Sn4MgLi [I4/mcm, no. 140] by DFT (r2SCAN) => mass density 5.77 g/cm^3, E_compound − E_competing phases 148 meV per atom, cohesive energy 2.75 eV atom⁻¹, DOS(E_F) 0.64 per eV per atom
AgNbO3 [R3c] by r²SCAN+rVV10 => mass density 6.81 g/cm^3, E_compound − E_competing phases -6 meV per atom, cohesive energy 5.82 eV atom⁻¹; vs measured: AgNbO3 (perovskite type): density 6.782 g/cm³ (X-ray cell volume)